Task: estimate the r2SCAN meta-GGA result for Ca5RhAu4 (space group P4/mmm).
Answer: N(E$_F$) 0.55 per eV per atom

Task: estimate the r2SCAN meta-GGA result for Rb5ErMo4O16 (space group P2/c).
Answer: conduction-band effective mass 19.00 m₀